1. bulk GaP (F-43m) in which O substitutes for 6.25% of the P (N_O = 1.5×10²¹ cm⁻³), periodic array of neutral dopants, at the undoped r2SCAN lattice, no spin-orbit coupling: r²SCAN (remark: not checked against measurements) calculated average position of the impurity-derived gap band with respect to the valence band top 1.36 eV, calculated offset from the valence band maximum to the bottom of the in-gap dopant band 0.76 eV, calculated upper limit of the impurity-induced band of gap states above the valence band maximum (VBM) 1.55 eV, filling fraction of the dopant-induced band in the gap 50 %, O contribution to the impurity band in the band gap 8 %, fraction of the in-gap impurity band localized on the nearest neighbors of O 38 %
2. MgZnO2(Pmc21):Zr_Zn 6.25%, 1.3×10²¹ cm⁻³, ordered alloy, periodic array of neutral dopants, at the undoped r2SCAN lattice, no spin-orbit coupling: TASK on r²SCAN geometries (remark: not checked against measurements) calculated average position of the impurity-derived gap band with respect to the valence band top 3.31 eV, calculated offset from the valence band maximum to the bottom of the in-gap dopant band 3.04 eV, calculated upper limit of the impurity-induced band of gap states above the valence band maximum (VBM) 3.37 eV, filling fraction of the dopant-induced band in the gap 100 %, Zr contribution to the impurity band in the band gap 3 %, fraction of the in-gap impurity band localized on the nearest neighbors of Zr 1 %
3. 2H-MoTe2:Os (P63/mmc, [Os] = 5.4×10²⁰ cm⁻³, 4.17% of Mo sites), bulk layered crystal, periodic array of neutral dopants, at the undoped r2SCAN+rVV10 lattice, site symmetry mm2, no spin-orbit coupling: HSE06 on r²SCAN+rVV10 geometries (remark: not checked against measurements) calculated average position of the impurity-derived gap band with respect to the valence band top 0.30 eV, calculated offset from the valence band maximum to the bottom of the in-gap dopant band 0.20 eV, calculated upper limit of the impurity-induced band of gap states above the valence band maximum (VBM) 0.38 eV, filling fraction of the dopant-induced band in the gap 100 %, Os contribution to the impurity band in the band gap 12 %, fraction of the in-gap impurity band localized on the nearest neighbors of Os 8 %
4. I-substituted 2H-MoTe2 (P63/mmc, 6.25% of the Te sublattice, 1.6×10²¹ dopants/cm³), bulk layered crystal, periodic array of neutral dopants, at the undoped r2SCAN+rVV10 lattice, site symmetry 3m, no spin-orbit coupling: LAK on r²SCAN+rVV10 geometries (remark: not checked against measurements; another form is close in energy, and other methods may prefer it; its carriers are neither clearly free nor bound) calculated average position of the impurity-derived gap band with respect to the valence band top 0.79 eV, calculated offset from the valence band maximum to the bottom of the in-gap dopant band 0.46 eV, calculated upper limit of the impurity-induced band of gap states above the valence band maximum (VBM) 1.30 eV, filling fraction of the dopant-induced band in the gap 47 %, I contribution to the impurity band in the band gap 3 %, fraction of the in-gap impurity band localized on the nearest neighbors of I 66 %
5. 2H-MoS2:Si (P63/mmc, [Si] = 7.7×10²⁰ cm⁻³, 2.08% of S sites), bulk layered crystal, periodic array of neutral dopants, at the undoped r2SCAN+rVV10 lattice, no spin-orbit coupling: LAK on r²SCAN+rVV10 geometries (remark: not checked against measurements; the valence band edge is ill-defined) calculated average position of the impurity-derived gap band with respect to the valence band top 0.22 eV, calculated offset from the valence band maximum to the bottom of the in-gap dopant band 0.15 eV, calculated upper limit of the impurity-induced band of gap states above the valence band maximum (VBM) 0.39 eV, filling fraction of the dopant-induced band in the gap 0.0 %, Si contribution to the impurity band in the band gap 22 %, fraction of the in-gap impurity band localized on the nearest neighbors of Si 23 %
6. heavily selenium-doped 4H-SiC (P6_3mc) with 1.56% silicon-site substitution (7.6×10²⁰ cm⁻³), periodic array of neutral dopants, site beside 4 C (quasi-cubic), at the undoped r2SCAN lattice, site symmetry 3m, no spin-orbit coupling: LAK on r²SCAN geometries (remark: not checked against measurements; another form is close in energy, and other methods may prefer it) calculated average position of the impurity-derived gap band with respect to the valence band top 2.12 eV, calculated offset from the valence band maximum to the bottom of the in-gap dopant band 1.80 eV, calculated upper limit of the impurity-induced band of gap states above the valence band maximum (VBM) 2.26 eV, filling fraction of the dopant-induced band in the gap 100 %, Se contribution to the impurity band in the band gap 21 %, fraction of the in-gap impurity band localized on the nearest neighbors of Se 46 %
7. 2H-WS2 (P63/mmc) with Os on 4.17% of the W sites (7.7×10²⁰ cm⁻³), bulk layered crystal, periodic array of neutral dopants, at the undoped r2SCAN+rVV10 lattice, site symmetry mm2, no spin-orbit coupling: LAK on r²SCAN+rVV10 geometries (remark: not checked against measurements; the valence band edge is ill-defined) calculated average position of the impurity-derived gap band with respect to the valence band top 0.31 eV, calculated offset from the valence band maximum to the bottom of the in-gap dopant band 0.19 eV, calculated upper limit of the impurity-induced band of gap states above the valence band maximum (VBM) 0.38 eV, filling fraction of the dopant-induced band in the gap 100 %, Os contribution to the impurity band in the band gap 24 %, fraction of the in-gap impurity band localized on the nearest neighbors of Os 12 %
8. Si3Ge (P-4m2) with a substitutional O concentration of 7.5×10²⁰/cm³ (6.25% of Ge lattice sites), ordered alloy, periodic array of neutral dopants, at the undoped r2SCAN lattice, site symmetry mm2, no spin-orbit coupling: LAK on r²SCAN geometries (remark: not checked against measurements) calculated average position of the impurity-derived gap band with respect to the valence band top 0.83 eV, calculated offset from the valence band maximum to the bottom of the in-gap dopant band 0.66 eV, calculated upper limit of the impurity-induced band of gap states above the valence band maximum (VBM) 1.12 eV, filling fraction of the dopant-induced band in the gap 0.0 %, O contribution to the impurity band in the band gap 2 %, fraction of the in-gap impurity band localized on the nearest neighbors of O 46 %
9. tellurium-doped diamond (Fd-3m, 0.781% of C sites substituted, 1.4×10²¹ cm⁻³), periodic array of neutral dopants, at the undoped r2SCAN lattice, site symmetry 3m, no spin-orbit coupling: TASK on r²SCAN geometries (remark: not checked against measurements; another form is close in energy, and other methods may prefer it) calculated average position of the impurity-derived gap band with respect to the valence band top 3.59 eV, calculated offset from the valence band maximum to the bottom of the in-gap dopant band 3.28 eV, calculated upper limit of the impurity-induced band of gap states above the valence band maximum (VBM) 3.79 eV, filling fraction of the dopant-induced band in the gap 100 %, Te contribution to the impurity band in the band gap 34 %, fraction of the in-gap impurity band localized on the nearest neighbors of Te 31 %
10. hexagonal GaN (P63mc) with P substituting for 2.78% of the N atoms (1.2×10²¹ cm⁻³), periodic array of neutral dopants, at the undoped r2SCAN lattice, no spin-orbit coupling: HSE06 on r²SCAN geometries (remark: not checked against measurements; the valence band edge is ill-defined) calculated average position of the impurity-derived gap band with respect to the valence band top 0.24 eV, calculated offset from the valence band maximum to the bottom of the in-gap dopant band 0.12 eV, calculated upper limit of the impurity-induced band of gap states above the valence band maximum (VBM) 0.38 eV, filling fraction of the dopant-induced band in the gap 100 %, P contribution to the impurity band in the band gap 22 %, fraction of the in-gap impurity band localized on the nearest neighbors of P 15 %
11. I-doped SnO2 (P42/mnm, 3.12% of O sites substituted, 1.7×10²¹ cm⁻³), periodic array of neutral dopants, at the undoped r2SCAN lattice, site symmetry m, no spin-orbit coupling: LAK on r²SCAN geometries (remark: not checked against measurements; the host is distorted throughout the cell; another form is close in energy, and other methods may prefer it) calculated average position of the impurity-derived gap band with respect to the valence band top 0.40 eV, calculated offset from the valence band maximum to the bottom of the in-gap dopant band 0.25 eV, calculated upper limit of the impurity-induced band of gap states above the valence band maximum (VBM) 0.55 eV, filling fraction of the dopant-induced band in the gap 100 %, I contribution to the impurity band in the band gap 28 %, fraction of the in-gap impurity band localized on the nearest neighbors of I 5 %